DFT results

optB88-vdW gives Mg8Ru3RhIr2Au2 (Pm) (remark: doubtful: it includes the strain energy of another functional's geometry) a formation energy of -0.28 eV/atom. SevenNet-l3i5 (machine-learned potential) predicts that Ni$_3$PtPd$_3$Al (No. 15) has a formation energy of -0.24 eV/atom.